Task: estimate the HSE06 on r2SCAN geometries result for a Zn atom (bonded to 5 O; to 4 O without the defect; 2.16 Å from the defect) at interstitial H (charge -1; as a hydroxyl; nearest metals Zn at 2.2 Å, Ga at 2.4 Å, Ga at 2.6 Å, In at 2.7 Å and Ga at 3.1 Å) in a-InGaZnO4 (remark: such values missed their lab check; a learned potential made the glass; the structure isn't a minimum in HSE06; metals trap two of the electrons, and in HSE06 such forms are almost never as stable as charge +1; includes a lasting rearrangement of the glass).
Answer: quadrupole coupling C_Q of ⁶⁷Zn 22.0 MHz